## hexagonal Ca$_{3}$AuIn$_{3}$Ge$_{2}$ [P$\bar{6}$2m], (10$\bar{1}$0) surface plane, 19.0 Å thick
DFT (r2SCAN) results
near-Fermi-level density of states (DOS, window half-width ≈ 0.2 eV): 0.281 states/eV per atom

## orthorhombic ScAu$_{2}$Si [Cmcm], (001) surface plane, 3.5 Å thick
DFT-PBEsol results
near-Fermi-level density of states (DOS, window half-width ≈ 0.2 eV): 0.929 states/eV per atom

## Sc3Pt2Ag3 [P-62m]
hybrid DFT (HSE06) results
near-Fermi-level density of states (DOS, window half-width ≈ 0.2 eV): 0.558 states/eV per atom

## tetragonal In$_{3}$Ga$_{2}$Te$_{5}$ [I4/mmm], (110) surface plane, 6.1 Å thick
DFT (r2SCAN) results
remark: doubtful: the k-mesh, or the interpolation on it, may be too coarse
near-Fermi-level density of states (DOS, window half-width ≈ 0.2 eV): 0.347 states/eV per atom